Computed values

formula; space group; method; energy of formation [eV per atom]
ordered Ge0.5Si2.5N4; No. 166; PET-MAD-S 1.6 (machine-learned potential); -0.9